DFT results

* Ba1 Cu1 Ga2(001) (Cmcm), 10.6 Å film: DFT (PBEsol) workfunction 3.56 eV
* Y6In2C (Fm-3m), (111) surface, 22.4 Å film: HISS workfunction 3.73 eV
* La5 P1 Se4(001) (I4/mmm), 15.0 Å film: HSE06 hybrid DFT workfunction 2.17 eV
* AuSn2Sb (R-3m), (11-20) surface, 8.4 Å film: DFT (PBEsol) workfunction 4.41 eV
* Cu4 Sc3 Si2(10$\bar{1}$0) (P$\bar{6}$2m), 11.0 Å film: r2SCAN meta-GGA workfunction 3.52 eV
* Fe2 Hf3 Si4(010) (C2/m), 5.8 Å film: HSEsol workfunction 4.43 eV
* Ag1 Au1 Sc1 Y1, (110)-oriented slab, about 10 Å thick, with Cu for the outermost Ag: r2SCAN meta-GGA workfunction 3.39 eV
* SrLaIr2Ga2 (P-3m1), (11-20) surface, 6.4 Å film: DFT (PBEsol) workfunction 3.57 eV
* MnAu8Cu2, (110) film, about 8 Å thick (on the ordered crystal's own axes), with Pd for the outermost Au: WC workfunction 4.79 eV
* Pt3Cu4Al (R3m), (11-20) surface, 5.4 Å film: r2SCAN meta-GGA workfunction 4.70 eV
* Mg2 Zn1 Zr2(101) (I4/mmm), 9.3 Å film: HSE06 hybrid DFT workfunction 3.35 eV
* P1 Sc2 Te2, Cl dopant on a Te site (Cl$_\text{Te}$) in a sheet, 4.17% Cl: DFT (PBEsol) (remark: doubtful) workfunction 5.14 eV
* C1 F2 Ti2, neutral vacancy on the Ti sublattice (V$_\text{Ti}$) in a sheet, 45-atom cell: DFT-LDA (remark: doubtful) workfunction 5.86 eV
* Rb2NiS2 (Immm), (100) surface, 10.3 Å film: DFT-LDA workfunction 2.30 eV
* Al4 Ge2 Rh1 Y1(11$\bar{2}$0) (R$\bar{3}$m), 8.2 Å film: HSEsol workfunction 3.97 eV
* D03 Ta3W (Fm-3m), (110) surface, 9.2 Å film: DFT (PBEsol) workfunction 4.82 eV
* platinum disulphide (PtS$_2$), Fe dopant on a Pt site (Fe$_\text{Pt}$) in a sheet, 25% Fe: DFT (PBEsol) (remark: doubtful) workfunction 5.86 eV
* Al3 Ca3 Ir1 Si2(10$\bar{1}$0) (P$\bar{6}$2m), 17.8 Å film: DFT (PBEsol) workfunction 2.94 eV
* Pd2 Sb1 Y1, (11$\bar{2}$0)-oriented slab, about 11 Å thick (on the ordered crystal's own axes), with Ag for the outermost Pd: HSE06 hybrid DFT (remark: doubtful: this k-mesh is coarse for a metal) workfunction 4.23 eV
* SnTiNb2S8 (Cm), sheet, 2 layers: DFT-LDA workfunction 5.89 eV
* Mg1 Mn1 Si1(100) (P4/nmm), 5.7 Å film: BEEF-vdW workfunction 4.34 eV
* Co2 Hf3 Ni1 Si3(11$\bar{2}$0) (P3m1), 3.9 Å film: r2SCAN meta-GGA workfunction 3.45 eV
* Pd8 Ta1(100) (I4/mmm), 16.5 Å film: DFT (PBEsol) workfunction 4.82 eV
* Nb9 Ta2(001) (C2/m), 6.2 Å film: HSE06 hybrid DFT workfunction 3.69 eV
* Al1 Ti8(001) (I4/mmm), 7.9 Å film: DFT (PBEsol) workfunction 4.00 eV
* Mo1 V8(100) (I4/mmm), 4.5 Å film: HISS workfunction 3.78 eV
* Ni1 Pt1 Sc1 Sn1(110) (F$\bar{4}$3m), 4.5 Å film: DFT (PBEsol) workfunction 3.92 eV
* BaAgCuSb2 (P4/nmm), (100) surface, 9.4 Å film: optB88-vdW workfunction 4.01 eV
* Ba1 Co2 N2(101) (I4/mcm), 5.0 Å film: vdW-DF2 workfunction 3.61 eV
* Au4 Ni1(110) (I4/m), 4.5 Å film: mBEEF workfunction 5.42 eV
* Cu1 Pt2(001) (Cmcm), 9.7 Å film: r2SCAN meta-GGA workfunction 5.41 eV
* N2 Zr3(11$\bar{2}$0) (R3m), 8.0 Å film: r²SCAN+SOC workfunction 3.27 eV